Simulation summary

compound & space group & case & functional & minimum optical phonon frequency ω$_{min}$ at the Γ point (imaginary modes negative) [1/cm] \\
\hline
LuAlSn & P$\bar{6}$m2 & - & PBEsol & 72.97 \\
BaLaPt$_{2}$Zn$_{2}$ & P$\bar{3}$m1 & - & HSE06 & 55.49 \\
Sr$_{2}$H$_{4}$SeS$_{3}$ & Cm & [001] axis strained by -3%, remaining dimensions unchanged & rVV10 & 14.50 \\
LiFeF$_{6}$ & R$\bar{3}$ & shear strain of +5.4% between the [0001] and [11$\bar{2}$0] directions & PET-OMat-S (machine-learned potential) & 84.28 \\